DFT results

Task: estimate the r²SCAN+rVV10 result for antipolar HfO2 (orthorhombic, Pbca, No. 61) with site occupancies of 12.5% Nb (cation) and 6.25% N (anion) (fully relaxed, single Hf28Nb4O60N4 SQS).
Answer: mean Bader charge of Nb 2.75 e, mean Bader charge of Hf 2.72 e, mean Bader charge of O -1.35 e and mean Bader charge of N -1.54 e

Task: estimate the r²SCAN+rVV10 result for Nb,N-codoped polar orthorhombic Hf0.5Zr0.5O2 (Pca2₁) with Nb on 12.5% of cation sites and N on 6.25% of anion sites (fully relaxed, single Hf14Zr14Nb4O60N4 SQS).
Answer: mean Bader charge of Nb 2.76 e, mean Bader charge of Hf 2.72 e, mean Bader charge of Zr 2.68 e, mean Bader charge of O -1.34 e and mean Bader charge of N -1.55 e